| Crystal | Space group | System | Theory | Remark | Highest Γ-point phonon frequency [cm-1] |
|---|---|---|---|---|---|
| orthorhombic CoNi5Si6 | Pmm2 | - | DFT-PBEsol | without LO-TO splitting | 427 |
| CaPb3 | Pm-3m | -3% biaxial strain in the (001) plane, other dimensions held | PET-OMat-S (machine-learned potential) | without LO-TO splitting | 160 |
| rhombohedral LiLuS2 | R-3m | - | DFT-PBEsol | without LO-TO splitting | 291 |
| orthorhombic Mg2Pt4B | Cmmm | - | DFT-PBEsol | without LO-TO splitting | 575 |
| cubic LuCu5 | F-43m | on the lattice of UCu5 | PET-MAD-S 1.6 (machine-learned potential) | without LO-TO splitting | 300 |
| UIr2Ge2 | I4/mmm | - | DFT-PBEsol | not the ground state; without LO-TO splitting | 299 |
| rhombohedral ScCuO3 | R-3c | - | SevenNet-0 (machine-learned potential) | without LO-TO splitting | 570 |
| Pd4SnSb | P4mm | - | DFT-r2SCAN | without LO-TO splitting | 199 |
| CoCu5 | C2/m | - | EAM (force field) | without LO-TO splitting | 287 |
| monoclinic In2SnI4 | C2/m | - | DFT-PBEsol | without LO-TO splitting | 114 |
| cubic ordered Ti0.5Zr0.5Al2 | F-43m | - | PET-OMAD-S (machine-learned potential) | without LO-TO splitting | 515 |
| tetragonal SrNi3O4 | P4/mmm | - | MACE-MPA-0 (machine-learned potential) | without LO-TO splitting | 412 |
| trigonal Zr2Nb2CN | P3m1 | - | PET-OMAD-S (machine-learned potential) | without LO-TO splitting | 592 |
| orthorhombic InPd4NiSn2 | Amm2 | - | MACE-MPA-0 (machine-learned potential) | without LO-TO splitting | 207 |
| MnCo4Fe4 | I4/mmm | - | DFT-r2SCAN | doubtful: it relaxed to a cell whose proportions differ from the given one's by over 8%; without LO-TO splitting | 284 |
| tetragonal ZnY2Cu2 | P4/mbm | - | DFT-PBEsol | without LO-TO splitting | 218 |
| Y2CuZn4Ga3 | P-4m2 | - | PET-OMat-S (machine-learned potential) | without LO-TO splitting | 247 |
| HfVSi4C6 | Cm | - | MACE-MPA-0 (machine-learned potential) | without LO-TO splitting | 683 |
| orthorhombic Ge2H6Cl5SeTa | Cmc2_1 | - | rVV10 | without LO-TO splitting | 2137 |
| trigonal Ga2Al4P3As3 | P3m1 | - | DFT-r2SCAN | without LO-TO splitting | 462 |
| cubic Hf4Ir3RhPt4Zn4 | P-43m | - | MACE-MPA-0 (machine-learned potential) | without LO-TO splitting | 182 |
| rhombohedral NiAgRh5 | R3m | - | PET-OMat-S (machine-learned potential) | without LO-TO splitting | 242 |
| rhombohedral AgIn2Br7 | R-3m | - | SevenNet-0 (machine-learned potential) | without LO-TO splitting | 208 |
| Na2AlH5 | P4/mmm | - | DFT-PBEsol | without LO-TO splitting | 1912 |